Within PBE0-D3(BJ)/SMD//B3LYP-D4 with no outer waters, complex formation in water ([SnCl(H2O)3]⁺ + Cl⁻ ⇄ [SnCl2(H2O)] + 2 H2O) (remark: the same calculation in ωB97M-V/SMD missed its lab check; the method's mean absolute error on like measurements is 10.0 log units) is found to have a base-10 logarithm of the binding constant K at 25 °C of 11.3.
Within ωB97M-V/SMD//B3LYP-D4 with no outer waters, complex formation in water (C5H8NO2⁻ + [In(H2O)6]³⁺ ⇌ [In(C5H8NO2)(H2O)4]²⁺ + 2 H2O) (ligand, in any protonation state: L-prolinate) (remark: this method missed its lab check; the method's mean absolute error on like measurements is 9.3 log units) is found to have a base-10 logarithm of the binding constant K at 25 °C of 19.0 and a ΔrG° at 25 °C of -108.4 kJ mol⁻¹.
the aqueous ligand exchange [Fe(H2O)6]³⁺ + C5H7NO4²⁻ → [Fe(C5H8NO4)(OH)(H2O)3]⁺ + 2 H2O (ligand, in any protonation state: L-glutamate) was studied in r2SCAN-D4/SMD//B3LYP-D4 with 12 explicit outer waters (remark: the same calculation in ωB97M-V/SMD missed its lab check; the method's mean absolute error on like measurements is 2.9 log units), where its base-10 logarithm of the binding constant K at 25 °C equals 14.0.
Within ωB97M-V/SMD//B3LYP-D4 with no outer waters, complex formation in water (C6H12NO4⁻ + [Ce(H2O)8]³⁺ ⇌ [Ce(C6H12NO4)(H2O)4]²⁺ + 4 H2O) (ligand, in any protonation state: bicinate) (remark: this method missed its lab check; the method's mean absolute error on like measurements is 9.3 log units) is found to have a base-10 logarithm of the binding constant K at 25 °C of 13.4 and a ΔrG° at 25 °C of -76.6 kJ mol⁻¹.
aqueous complex formation ([Co(H2O)6]^2+ + C5HF6O2^- = [Co(C5HF6O2)(H2O)4]^+ + 2 H2O) (ligand, in any protonation state: hexafluoroacetylacetonate) was studied in r2SCAN-D4/SMD//B3LYP-D4 with no outer waters (remark: the same calculation in ωB97M-V/SMD missed its lab check; the method's mean absolute error on like measurements is 10.1 log units), where its base-10 logarithm of the binding constant K at 25 °C equals 8.1.
Within r2SCAN-D4/SMD//B3LYP-D4 with no outer waters, the aqueous equilibrium [Sc(C6H4O2)(H2O)4]⁺ + C6H4O2²⁻ ⇌ [Sc(C6H4O2)2(H2O)2]⁻ + 2 H2O (ligand, in any protonation state: catecholate) (remark: the same calculation in ωB97M-V/SMD missed its lab check; the method's mean absolute error on like measurements is 10.1 log units) is found to have a base-10 logarithm of the binding constant K at 25 °C of 26.9.
the aqueous ligand exchange [Rh(H2O)6]³⁺ + C3H2O4²⁻ → [Rh(C3H2O4)(H2O)4]⁺ + 2 H2O (ligand, in any protonation state: malonate) was studied in LC-ωPBE-D3(BJ)/SMD//B3LYP-D4 with no outer waters (remark: the same calculation in ωB97M-V/SMD missed its lab check; the method's mean absolute error on like measurements is 10.4 log units), where its base-10 logarithm of the binding constant K at 25 °C equals 28.7.
Within ωB97M-V/SMD//B3LYP-D4 with no outer waters, the reaction [Cu(H2O)4]⁺ + C6H8N3O2⁻ ⇌ [Cu(C6H8N3O2)(H2O)] + 3 H2O in aqueous solution (ligand, in any protonation state: L-histidinate) (remark: this method missed its lab check; the method's mean absolute error on like measurements is 9.3 log units) is found to have a base-10 logarithm of the binding constant K at 25 °C of 14.1 and a ΔrG° at 25 °C of -80.6 kJ mol⁻¹.
[Zn(C2H3O2)2(H2O)4](aq) + C2H3O2⁻(aq) ⇌ [Zn(C2H3O2)3(H2O)3]⁻(aq) + H2O (ligand, in any protonation state: acetate) was studied in ωB97M-V/SMD//B3LYP-D4 with 12 explicit outer waters (remark: this method missed its lab check; the method's mean absolute error on like measurements is 2.5 log units), where its base-10 logarithm of the binding constant K at 25 °C equals 0.2 and its ΔrG° at 25 °C equals -1.2 kJ mol⁻¹.
the reaction [Cu(H2O)6]²⁺ + C6H18N4 ⇌ [Cu(C6H18N4)(H2O)]²⁺ + 5 H2O in aqueous solution (ligand, in any protonation state: triethylenetetramine) was studied in r2SCAN-D4/SMD//B3LYP-D4 with no outer waters (remark: the same calculation in ωB97M-V/SMD missed its lab check; the method's mean absolute error on like measurements is 10.1 log units), where its base-10 logarithm of the binding constant K at 25 °C equals 39.4.
the aqueous equilibrium [Ce(H2O)8]³⁺ + CH3O3S⁻ ⇌ [Ce(CH3O3S)(H2O)8]²⁺ (ligand, in any protonation state: methanesulfonate) was studied in r2SCAN-D4/SMD//B3LYP-D4 with no outer waters (remark: the same calculation in ωB97M-V/SMD missed its lab check; the method's mean absolute error on like measurements is 10.1 log units; Ce's f orbital was held fixed, which can move it by several kJ/mol), where its base-10 logarithm of the binding constant K at 25 °C equals 2.3.
Within ωB97M-V/SMD//B3LYP-D4 with 12 explicit outer waters, the complexation equilibrium [Ru(H2O)6]²⁺ + Br⁻ ⇌ [RuBr(H2O)5]⁺ + H2O in water (remark: this method missed its lab check; the method's mean absolute error on like measurements is 2.5 log units; a structure keeps a stray imaginary mode) is found to have a base-10 logarithm of the binding constant K at 25 °C of 0.7 and a ΔrG° at 25 °C of -4.0 kJ mol⁻¹.
aqueous [Ce(C2O4)2(H2O)4]⁻ + C2O4²⁻ ⇌ [Ce(C2O4)3(H2O)2]³⁻ + 2 H2O (ligand, in any protonation state: oxalate) was studied in PBE0-D3(BJ)/SMD//B3LYP-D4 with 12 explicit outer waters (remark: the same calculation in ωB97M-V/SMD missed its lab check; the method's mean absolute error on like measurements is 3.3 log units), where its base-10 logarithm of the binding constant K at 25 °C equals 4.8.
the formation of [Sn(SO4)2]²⁻ from [Sn(SO4)(H2O)3] and SO4²⁻ with release of 3 H2O in aqueous solution (ligand, in any protonation state: sulfate) was studied in DLPNO-CCSD(T)/CBS//B3LYP-D4 plus ωB97M-V/SMD solvation with no outer waters (remark: the same calculation in ωB97M-V/SMD missed its lab check; the method's mean absolute error on like measurements is 9.5 log units), where its base-10 logarithm of the binding constant K at 25 °C equals 12.6.
the reaction [Rh(H2O)6]³⁺ + C3H3N2⁻ ⇌ [Rh(C3H4N2)(OH)(H2O)4]²⁺ + H2O in aqueous solution (ligand, in any protonation state: pyrazole) was studied in ωB97M-V/C-PCM//B3LYP-D4 with no outer waters (remark: the same calculation in ωB97M-V/SMD missed its lab check), where its base-10 logarithm of the binding constant K at 25 °C equals 44.7.